{"compound": "hexagonal MgCdZnTe3", "space_group": "P6_3mc", "method": "N12-SX", "calculated bandgap [eV]": 1.9}
{"compound": "rhombohedral Cd2InGa3O8", "space_group": "R-3m", "method": "r2SCAN meta-GGA", "calculated bandgap [eV]": 2.0}
{"compound": "rhombohedral ZnMg3S3Se", "space_group": "R3m", "system": "biaxially strained by +0.5% in the (11-20) plane", "method": "r2SCAN meta-GGA", "a [angstrom]": 4.009, "unit cell dimension c [angstrom]": 39.58, "mass density [g cm⁻³]": 2.847, "⟨d_NN⟩ [angstrom]": 2.427, "shortest Se nearest-neighbour distance [angstrom]": 2.518, "distance from selenium to the furthest atom in its first coordination sphere [angstrom]": 2.576}
{"compound": "cubic Nb2FeMn", "space_group": "Fm-3m", "method": "MACE-MPA-0 (machine-learned potential)", "VRH shear modulus G [GPa]": 59.32, "E_VRH [GPa]": 160.9, "C11 [GPa]": 279.5, "C12 [GPa]": 139.4, "C44 [GPa]": 53.07, "ν (Hill average)": 0.356}